First-principles data

According to r²SCAN, the titanium oxide Ti3O2 in R-3m, no. 166 has a calculated band gap of 0.00 eV.